First-principles data

Hf₃Zr₃CoSb₂ in P6̄2m by PET-OMat-S (machine-learned potential) → lowest optical phonon frequency at Γ (imaginary shown as negative) 82.51 cm^-1
RaSrSTe in Cm by HSE06 hybrid DFT → average volume per atom 37 Å3/atom
MgSbS₂I in C2/m by r2SCAN meta-GGA (remark: doubtful) → average electron effective mass 0.42 m₀
Cu₅AuAg₂In₆Sn₂ in Fmm2, +2.4% biaxial strain in the (010) plane by r2SCAN meta-GGA → lattice constant a 7.393 Å, unit-cell edge length b 8.232 Å, unit-cell parameter c 20.52 Å, D_calc 8.812 g/cc, ⟨dNN⟩ 2.680 Å, shortest bond length from Ag to its first coordination sphere 2.678 Å
Fe₄CoIn₂ in R3̄m by SCAN+rVV10 → electronic DOS in a window of about ±0.2 eV centered on the Fermi energy 0.581 states/eV per atom, spin polarisation in the vicinity of the Fermi level -38.55 %, largest local spin magnetic moment μ_spin 2.682 Bohr magnetons
Y2Pt in Pnma by r2SCAN meta-GGA → longest center-to-vertex distance in the Y coordination polyhedron 3.055 Å
Os₂Fe₄GaSn in Amm2 by MACE-MPA-0 (machine-learned potential) → ΔHf 0.2 eV atom⁻¹
IrNi₅CuAu in Immm by SOGGA (remark: doubtful: it includes the strain energy of another functional's geometry) → ΔHf 0.1 eV atom⁻¹
Ga2In2B2AsSb5 in Pmm2, at 3 GPa by MS-PBEl → electronic DOS in a window of about ±0.4 eV centered on the Fermi energy 0.049 states/eV per atom
SrCu₂O₃ in Pmmn, -2% uniaxial strain along [001] by MS1 → theoretical band gap Eg 0.0 eV
W4Fe5Ge in P4/mmm by r2SCAN meta-GGA → ΔHf 0.2 eV atom⁻¹
Au₅NiP in P4/mmm by PET-OMat-S (machine-learned potential) → ΔHf 0.1 eV atom⁻¹
AuAgBr₆ in P312 by r2SCAN meta-GGA → ΔHf -0.2 eV atom⁻¹
HfTiMoS₆ in R3 by HSE06 hybrid DFT (remark: doubtful: it includes the strain energy of another functional's geometry) → ΔHf -1.2 eV atom⁻¹
Nb₄W₅ in P3̄m1 by DFT (PBEsol) → bulk modulus B0 256 GPa
Nb₂Ni₂Zn₃ in C2/m, +2% uniaxial strain along [010], other dimensions held by DFT (PBEsol) → electronic DOS in a window of about ±0.2 eV centered on the Fermi energy 0.649 states/eV per atom, energy relative to the unstrained structure 3.524 meV per atom, tension-positive uniaxial stress 4.621 GPa
Y₂As in P4/nmm by r2SCAN meta-GGA → D_calc 5.650 g/cc, ⟨dNN⟩ 2.975 Å, lattice constant a 4.278 Å, unit-cell parameter c 8.117 Å, average As-site bond length (9 nearest neighbors) 3.086 Å
YSc4GaN6 in P3m1 by optB88-vdW (remark: doubtful: it includes the strain energy of another functional's geometry) → ΔHf -2.0 eV atom⁻¹
Ga2Al2SbAs3 in P3m1 by PBEsol+D3(BJ) (remark: doubtful: it includes the strain energy of another functional's geometry) → ΔHf -0.2 eV atom⁻¹
NiAgCu₆ in Pmm2, +1% biaxial strain in the (010) plane by r2SCAN+SOC → theoretical band gap Eg 0.0 eV
Y₂BiTe in Imma by TM (remark: doubtful: it includes the strain energy of another functional's geometry) → energy relative to the ordered R3̄m structure -3.068 meV per atom
Ca₂MoSeO₈ in I4̄, +3.6% shear strain between [110] and [001] by PET-MAD-S 1.6 (machine-learned potential) → energy relative to the unstrained structure 2.000 meV per atom, shearing stress 1.384 GPa
CoPt in Pnma by DFT (PBEsol) → electronic DOS in a window of about ±0.2 eV centered on the Fermi energy 0.949 states/eV per atom, spin polarisation in the vicinity of the Fermi level -63.51 %, modulus of rigidity (Hill average) 91.48 GPa, E_Hill 244.9 GPa, largest local spin magnetic moment μ_spin 1.895 Bohr magnetons, ν_VRH 0.338 [experimental value: CoPt (CuAuI type, P4/mmm): ordered moment = 1.6 μB (for Co, atomically ordered); CoPt (phase not stated): Young's modulus = 196.13 GPa (tempered after quenching, partly ordered)]
Nb3W7 in C2/m by r2SCAN meta-GGA → average volume per atom 16 Å3/atom